* orthorhombic Ti3Al5 (space group Cmmm): r²SCAN energy of formation -0.43 eV/atom